{"compound": "Dy4Bi3Te", "space_group": "I4/mmm, No. 139", "method": "r2SCAN+rVV10", "remark": "4f moments left out", "magnetization M [μ_B/atom]": 0.00}
{"compound": "GeSi3O8", "space_group": "P3_221, No. 154", "method": "Boltzmann equation in r2SCAN", "relative coherence contribution to the lattice thermal conductivity at 300 K (BTE, r2SCAN) [%]": 12.00, "mean relative phonon linewidth at 300 K (BTE, r2SCAN) [%]": 1.70, "lattice thermal conductivity (κxx + κyy + κzz)/3 at 300 K (r2SCAN, BTE) [W/(m K)]": 5.09, "r²SCAN κl,avg at T = 300 K and grain size d = 20 nm [W/(m K)]": 2.23}
{"compound": "Th2Pd", "space_group": "I4/mcm, No. 140", "system": "(110) facet", "method": "r2SCAN meta-GGA", "surface energy γ [J m-2]": 1.42}
{"compound": "BaCuScS3", "space_group": "Cmcm, No. 63", "method": "derived from AMSET without the carriers' screening of phonons (r2SCAN's bands fitted to HSE06's, with spin-orbit coupling), and from the phonons' Boltzmann equation (r2SCAN)", "peak n-type ZT at 600 K with the lattice thermal conductivity scaled from 300 K": 0.13}
{"compound": "ZnC3O3N5H5", "space_group": "Cc, No. 9", "method": "an optimally tuned hybrid (PBE-based, with a spin-orbit correction)", "computed Eg,dir − Eg,fund (OT hybrid functional) [eV]": 0.06}
{"compound": "AlPSe2S2", "space_group": "C2, No. 5", "method": "BSE on r2SCAN", "linear dichroism in S K-edge XAS [Mb]": 0.48, "Bethe-Salpeter exciton binding energy Eb of the first S 1s absorption peak [eV]": 1.8}
{"compound": "Y4In4O11", "space_group": "P1", "method": "r2SCAN meta-GGA", "mean atomic volume [A^3/atom]": 13.5}
{"compound": "Pd4Cu3Al2", "space_group": "I4/mmm, No. 139", "system": "(110) facet", "method": "DFT (PBEsol)", "surface energy γ [J m-2]": 1.57}
{"compound": "Y2TeSe2", "space_group": "Immm", "method": "rev-vdW-DF2", "theoretical density [g/cm^3]": 4.89, "E_hull (compound itself excluded from the hull) [meV per atom]": 30}
{"compound": "MgCd3Se4", "space_group": "P-43m, No. 215", "method": "Boltzmann equation in the hybrid HSE06", "relative coherence contribution to the lattice thermal conductivity at 300 K (BTE, HSE06) [%]": 2.00, "κL,max/κL,min at 300 K (HSE06, BTE)": 1.00, "lattice thermal conductivity along the least conductive direction at 300 K (BTE, HSE06) [W/(m K)]": 6.32, "HSE06 mean relative line width of the phonon modes at 300 K from the Peierls-Boltzmann equation [%]": 1.50, "Tr(κph)/3 at 300 K at the HSE06 level [W/(m K)]": 6.32}
{"compound": "Lu2Mo4O15", "space_group": "P21/c", "method": "G₀W₀@r2SCAN, before the exciton", "computed fundamental gap from G0W0 without electron–hole interaction [eV]": 5.66}
{"compound": "Na2ZnO2", "space_group": "P2_1/c, No. 14", "method": "Boltzmann equation in the hybrid HSE06", "relative coherence contribution to the lattice thermal conductivity at 300 K (BTE, HSE06) [%]": 21.44, "κL,max/κL,min at 300 K (HSE06, BTE)": 1.24, "lattice thermal conductivity along the least conductive direction at 300 K (BTE, HSE06) [W/(m K)]": 2.64, "HSE06 mean relative line width of the phonon modes at 300 K from the Peierls-Boltzmann equation [%]": 4.22, "Tr(κph)/3 at 300 K at the HSE06 level [W/(m K)]": 2.89}